Calculations on WTiMo2Se7S [P1, no. 1] (distant dopant pair) with r²SCAN (remark: doubtful: it includes the strain energy of another functional's geometry) yield an interaction energy of the pair (negative for attraction) of 0.111 eV.
Calculations on CsRbMgCdSb2 [Pmm2] with r²SCAN yield a calculated band gap of 0.58 eV.